Calculated properties

We ran r²SCAN on Zr0.63Hf0.32La0.05O1.975 glass (remark: a learned potential made the glass) and found that its εs is 21.5. We ran r²SCAN on amorphous Al51La37Ba12 oxynitride with 32% N (remark: a learned potential made the glass) and found that its εs is 17.3.